compound; case; method; remark; quadrupole coupling C_Q of ¹⁷O [MHz]
amorphous multicomponent oxide with In, Ga and Zn cations in a mole ratio of 2:2:1; "O atom (bonded to 2 In and 2 Zn; 3.57 Å from the defect) at interstitial H (charge +1; as a hydroxyl; nearest metals In at 2.5 Å, In at 2.7 Å, In at 2.7 Å, In at 2.7 Å and Zn at 2.7 Å)"; HSE06 on r²SCAN geometries; "such values missed their lab check; a learned potential made the glass; includes a lasting rearrangement of the glass"; 2.91
a-In-Zn-O (cation ratio In:Zn = 2:1); "O atom (bonded to 3 In and 1 Zn; 2.93 Å from the defect) at an O vacancy (charge 0; the missing O was bonded to 3 In; nearest metals In at 1.4 Å, In at 2.1 Å, In at 2.4 Å, In at 3.3 Å and In at 3.3 Å)"; LAK on r²SCAN geometries; "such values missed their lab check; a learned potential made the glass"; -2.40